Computed values

Calculations on AgBr$_6$K$_2$Ni (R$\bar{3}$, No. 148) with r²SCAN yield a volume of 28.1 Å³/atom.
Calculations on IrZnZr$_2$ (P2$_1$/m, No. 11) with MACE-MPA-0 (machine-learned potential) yield a volume of 19.0 Å³/atom.